First-principles data

According to DFT-r2SCAN, KSnH (Ama2, No. 40) (-1% (001) biaxial strain) has a computed direct band gap of 0.583 eV.
At the DD-PBE0 level, LiInRuH6 (P312) shows a computed direct band gap of 3.526 eV.